First-principles data

Ca2Pd4SbAs3 (P-4m2) by DFT (r2SCAN) => number of electrons in occupied 4s states per As atom 1.7, mean energy of the filled arsenic 4s states measured from the Fermi level -11.38 eV, number of electrons in occupied 4p states per As atom 3.9, mean energy of the filled arsenic 4p states measured from the Fermi level -3.69 eV
tantalum disulfide (TaS2) (R-3m, No. 166) by r2SCAN+rVV10 => number of electrons in occupied 5d states per Ta atom 3.8, number of electrons in occupied 3p states per S atom 4.4, mean energy of the filled sulfur 3p states measured from the Fermi level -4.12 eV
TcAc2O5 (I4/m, No. 87) by DFT (r2SCAN) => number of electrons in occupied 6d states per Ac atom 1.0, occupied Ac 6d band center relative to the valence band maximum -3.08 eV, number of electrons in occupied 5f states per Ac atom 0.4, occupied Ac 5f band center relative to the valence band maximum -2.39 eV, number of electrons in occupied 4d states per Tc atom 4.9, occupied Tc 4d band center relative to the valence band maximum -4.00 eV
Zr(C2O4)(OH)2 (C2/c) by DFT (r2SCAN) => number of electrons in occupied 2p states per O atom 4.8, occupied O 2p band center relative to the valence band maximum -3.07 eV
Cu3FeCmTi3O12 (R-3, No. 148) by r2SCAN+U => Cm 5f orbital occupancy per atom 7.1, centroid of the occupied Cm 5f PDOS (VBM set to zero) -0.98 eV, number of electrons in occupied 3d states per Ti atom 1.9, occupied Ti 3d band center relative to the valence band maximum -3.78 eV, number of electrons in occupied 2p states per O atom 5.0, occupied O 2p band center relative to the valence band maximum -3.02 eV
Sn4PtPd15 (P4/mmm, No. 123) by DFT (r2SCAN) => number of electrons in occupied 5p states per Sn atom 2.4, mean energy of the filled tin 5p states measured from the Fermi level -4.32 eV
LaAg2Si2 (I4/mmm) by DFT (r2SCAN) => number of electrons in occupied 5d states per La atom 2.2, mean energy of the filled lanthanum 5d states measured from the Fermi level -2.67 eV, number of electrons in occupied 4f states per La atom 0.2, mean energy of the filled lanthanum 4f states measured from the Fermi level -1.89 eV, number of electrons in occupied 4d states per Ag atom 9.7, mean energy of the filled silver 4d states measured from the Fermi level -5.49 eV
Al3Au6Ca2 (R-3c, No. 167) by DFT (r2SCAN) => number of electrons in occupied 5d states per Au atom 9.7, mean energy of the filled gold 5d states measured from the Fermi level -5.03 eV, number of electrons in occupied 3p states per Al atom 2.7, mean energy of the filled aluminum 3p states measured from the Fermi level -3.66 eV
Ni3Tb2B6 (Cmmm, No. 65) by DFT (r2SCAN) => number of electrons in occupied 5d states per Tb atom 2.1, mean energy of the filled terbium 5d states measured from the Fermi level -3.74 eV, number of electrons in occupied 3d states per Ni atom 8.7, mean energy of the filled nickel 3d states measured from the Fermi level -2.59 eV, number of electrons in occupied 2p states per B atom 2.6, mean energy of the filled boron 2p states measured from the Fermi level -4.18 eV
C8H10Mn3N8O10 (P21/c, No. 14) by r2SCAN+rVV10 => number of electrons in occupied 2p states per N atom 3.4, occupied N 2p band center relative to the valence band maximum -5.86 eV, number of electrons in occupied 1s states per H atom 0.4, occupied H 1s band center relative to the valence band maximum -8.36 eV
MgCoMn3O8 (R-3m) by r2SCAN+U => number of electrons in occupied 3d states per Co atom 7.2, occupied Co 3d band center relative to the valence band maximum -2.43 eV, number of electrons in occupied 3d states per Mn atom 4.8, occupied Mn 3d band center relative to the valence band maximum -4.29 eV, number of electrons in occupied 2p states per O atom 5.0, occupied O 2p band center relative to the valence band maximum -3.29 eV
NaHSeO4 (P21/c) by DFT (r2SCAN) => number of electrons in occupied 1s states per H atom 0.3, occupied H 1s band center relative to the valence band maximum -6.62 eV, number of electrons in occupied 4p states per Se atom 1.5, occupied Se 4p band center relative to the valence band maximum -5.01 eV, number of electrons in occupied 2p states per O atom 4.9, occupied O 2p band center relative to the valence band maximum -2.01 eV
RuTa3S8 (Imm2) by r2SCAN+rVV10 => number of electrons in occupied 4d states per Ru atom 6.8, mean energy of the filled ruthenium 4d states measured from the Fermi level -3.64 eV, number of electrons in occupied 5d states per Ta atom 3.8, number of electrons in occupied 3p states per S atom 4.4, mean energy of the filled sulfur 3p states measured from the Fermi level -3.78 eV
Hg2LiRbF8 (P-1, No. 2) by DFT (r2SCAN) => number of electrons in occupied 4p states per Rb atom 6.0, occupied Rb 4p band center relative to the valence band maximum -7.76 eV, number of electrons in occupied 5d states per Hg atom 9.5, occupied Hg 5d band center relative to the valence band maximum -5.12 eV, number of electrons in occupied 2p states per F atom 5.6, occupied F 2p band center relative to the valence band maximum -2.33 eV
Sn2AgNaBr6 (R3, No. 146) by r2SCAN+rVV10 => number of electrons in occupied 4d states per Ag atom 9.9, occupied Ag 4d band center relative to the valence band maximum -2.30 eV, number of electrons in occupied 5s states per Sn atom 1.9, occupied Sn 5s band center relative to the valence band maximum -5.23 eV, number of electrons in occupied 5p states per Sn atom 1.5, number of electrons in occupied 4p states per Br atom 5.5
Al7Cu2Y2Eu (R-3m, No. 166) by DFT (r2SCAN) => number of electrons in occupied 3d states per Cu atom 9.7, mean energy of the filled copper 3d states measured from the Fermi level -3.58 eV, number of electrons in occupied 3p states per Al atom 2.3, mean energy of the filled aluminum 3p states measured from the Fermi level -3.14 eV
BaI2·2H2O (C2/c, No. 15) by DFT (r2SCAN) => number of electrons in occupied 5p states per I atom 5.7, occupied I 5p band center relative to the valence band maximum -1.04 eV
C16H16N2O2S2 (C2/c, No. 15) by r2SCAN+rVV10 => number of electrons in occupied 2p states per C atom 2.8, occupied C 2p band center relative to the valence band maximum -4.56 eV, number of electrons in occupied 1s states per H atom 0.7, occupied H 1s band center relative to the valence band maximum -5.25 eV, number of electrons in occupied 2p states per O atom 4.6, occupied O 2p band center relative to the valence band maximum -3.14 eV
ReK2O4 (C2/m, No. 12) by DFT (r2SCAN) => number of electrons in occupied 3p states per K atom 6.0, occupied K 3p band center relative to the valence band maximum -14.27 eV, number of electrons in occupied 5d states per Re atom 4.1, occupied Re 5d band center relative to the valence band maximum -6.73 eV, number of electrons in occupied 2p states per O atom 4.9, occupied O 2p band center relative to the valence band maximum -5.00 eV
La2Rh4Ge3Bi (P-4m2, No. 115) by DFT (r2SCAN) => number of electrons in occupied 5d states per La atom 2.0, mean energy of the filled lanthanum 5d states measured from the Fermi level -2.62 eV, number of electrons in occupied 4f states per La atom 0.2, mean energy of the filled lanthanum 4f states measured from the Fermi level -1.86 eV, number of electrons in occupied 4d states per Rh atom 8.4, mean energy of the filled rhodium 4d states measured from the Fermi level -2.67 eV
Ga4Ti2Hf (I4/mmm, No. 139) by DFT (r2SCAN) => number of electrons in occupied 4p states per Ga atom 2.3, mean energy of the filled gallium 4p states measured from the Fermi level -3.33 eV
EuHg2In (Fm-3m) by DFT (r2SCAN) => number of electrons in occupied 5s states per In atom 1.4, mean energy of the filled indium 5s states measured from the Fermi level -5.31 eV, number of electrons in occupied 5p states per In atom 2.6, mean energy of the filled indium 5p states measured from the Fermi level -2.50 eV
Y7Pt3 (P63mc) by DFT (r2SCAN) => number of electrons in occupied 4d states per Y atom 2.0, mean energy of the filled yttrium 4d states measured from the Fermi level -1.82 eV, number of electrons in occupied 5d states per Pt atom 9.0, mean energy of the filled platinum 5d states measured from the Fermi level -3.74 eV
ZnPd4Sr2As3 (P-4m2, No. 115) by DFT (r2SCAN) => number of electrons in occupied 4d states per Pd atom 9.4, mean energy of the filled palladium 4d states measured from the Fermi level -3.38 eV, number of electrons in occupied 3d states per Zn atom 10, mean energy of the filled zinc 3d states measured from the Fermi level -7.67 eV, number of electrons in occupied 4s states per As atom 1.7, mean energy of the filled arsenic 4s states measured from the Fermi level -11.53 eV
Zr2NiGeSi (C2/m) by DFT (r2SCAN) => number of electrons in occupied 4p states per Ge atom 3.1, mean energy of the filled germanium 4p states measured from the Fermi level -3.70 eV, number of electrons in occupied 3p states per Si atom 3.0, mean energy of the filled silicon 3p states measured from the Fermi level -3.36 eV
AlGaYb (P63/mmc, No. 194) by DFT (r2SCAN) => number of electrons in occupied 5d states per Yb atom 2.0, mean energy of the filled ytterbium 5d states measured from the Fermi level -3.15 eV, number of electrons in occupied 4f states per Yb atom 13.7, mean energy of the filled ytterbium 4f states measured from the Fermi level -0.35 eV, number of electrons in occupied 4s states per Ga atom 0.9, mean energy of the filled gallium 4s states measured from the Fermi level -6.97 eV
KReOBr4 (C2/m) by r2SCAN+rVV10 => number of electrons in occupied 3p states per K atom 6.0, mean energy of the filled potassium 3p states measured from the Fermi level -13.36 eV, number of electrons in occupied 5d states per Re atom 4.8, mean energy of the filled rhenium 5d states measured from the Fermi level -4.34 eV, number of electrons in occupied 2p states per O atom 4.7, mean energy of the filled oxygen 2p states measured from the Fermi level -5.64 eV
NpPb2Cs3Se6 (C2/m, No. 12) by r2SCAN+rVV10 => number of electrons in occupied 5f states per Np atom 3.9, mean energy of the filled neptunium 5f states measured from the Fermi level -0.80 eV, number of electrons in occupied 4p states per Se atom 4.7, mean energy of the filled selenium 4p states measured from the Fermi level -1.62 eV
Ag4ZrSc (P4/mmm, No. 123) by DFT (r2SCAN) => number of electrons in occupied 3d states per Sc atom 1.9, mean energy of the filled scandium 3d states measured from the Fermi level -2.06 eV, number of electrons in occupied 4d states per Zr atom 3.2, mean energy of the filled zirconium 4d states measured from the Fermi level -2.04 eV, number of electrons in occupied 4d states per Ag atom 9.7, mean energy of the filled silver 4d states measured from the Fermi level -5.36 eV
Sn3IrCa (I4mm, No. 107) by DFT (r2SCAN) => number of electrons in occupied 5d states per Ir atom 8.3, mean energy of the filled iridium 5d states measured from the Fermi level -2.75 eV, number of electrons in occupied 5s states per Sn atom 1.5, mean energy of the filled tin 5s states measured from the Fermi level -7.37 eV, number of electrons in occupied 5p states per Sn atom 2.8, mean energy of the filled tin 5p states measured from the Fermi level -3.14 eV
AgSCl (Cm, No. 8) by r2SCAN+rVV10 => number of electrons in occupied 4d states per Ag atom 9.7, occupied Ag 4d band center relative to the valence band maximum -3.60 eV, number of electrons in occupied 3p states per S atom 4.2, occupied S 3p band center relative to the valence band maximum -3.90 eV, number of electrons in occupied 3p states per Cl atom 5.6, occupied Cl 3p band center relative to the valence band maximum -2.77 eV
Ti4Hf3As4 (Immm, No. 71) by DFT (r2SCAN) => number of electrons in occupied 4p states per As atom 3.7, mean energy of the filled arsenic 4p states measured from the Fermi level -4.25 eV